Q: What does r²SCAN give for non-crystalline W₇₄Al₅N₂₁ (at.%) (remark: a learned potential made the glass; this method failed its lab check)?
A: The κ_total(600 K) is 8.70 W/(m K).